Simulation summary

Within DFT-HSE06, Ca on Al's site in Al8SbAs7 [F-43m] (an ordered alloy, on the 16e site with 4 As neighbours at a mean 2.48 Å) (remark: may be too deep; not checked against measurements) is found to have a transition level above valence band (0/-1) of 0.11 eV and a transition level below conduction band (0/-1) of 1.55 eV. An F atom (bonded to 2 Hf of the surface) of reacted XeF2 (split into Xe (with no bond to the surface) and 2 × F (on Hf)) on amorphous HfO2 with 6.7 F atoms/nm² (surface coverage 0.84 nm⁻²) was studied in r²SCAN ΔSCF on r²SCAN+rVV10 geometries (remark: its lab check passed, but had no case like this; one small patch, and a learned potential made the glass; the surface is metastable, as it has a lower form; other products may be lower), where its core-level F 1s binding energy (from the vacuum level of the adsorbate-free surface, calibrated to one measured line) equals 691.57 eV. 4H-SiC (P63mc) with O on 2.78% of the C sites (1.3×10²¹ cm⁻³) (periodic array of neutral dopants, site beside 4 Si (quasi-cubic), at the undoped r2SCAN lattice, site symmetry m) was studied in DFT-r2SCAN (remark: not checked against measurements; another form is close in energy, and other methods may prefer it), where its lattice strain along c if the cell were freed equals 0.276 %, its lattice strain perpendicular to c if the cell were freed equals 0.059 %, its linear lattice strain per dopant density equals 0.98 Å³ and its computed change in the band gap from the dopants' lattice strain alone equals -0.011 eV. Within optB88-vdW on rev-vdW-DF2 geometries, an ordered monolayer of the thiol C6HF5S (R-SH → RS* + ½ H2, R = pentafluorophenyl) on pristine Ir(111) (coverage 2.62 molecules nm⁻², 1 per surface cell) (remark: not checked against measurements; noisy by about 0.05 eV) is found to have a work function of the uncoated surface of 5.78 eV.